Simulation summary

Task: estimate the r²SCAN+rVV10 result for TlIn2GaTe4 (space group I222).
Answer: energy of the cheapest swap of two unlike atoms -0.01 eV

Q: What does r²SCAN give for Y3Al (space group Pm-3m)?
A: The energy of the cheapest swap of two unlike atoms is 1.61 eV.